At the r²SCAN+rVV10 level, the band of the Hf-N stretch of N bonded to two C and Hf (mixed with the skeletal bend at N bonded to two C and Hf; the 3rd highest in wavenumber of 3 such; one mode per cell) at the reacting site after the step O-H* + Hf(NEtMe)4 → O-Hf(NEtMe)3* + HNEtMe on amorphous SiO2 with 4.1 OH per nm² (1.5 nm² cell) (remark: such values missed their lab check in r2SCAN+rVV10; one small patch, and a learned potential made the glass; the product may have lower forms) shows a harmonic wavenumber of 497 cm-1 and a harmonic wavenumber with D in place of H of 448 cm-1.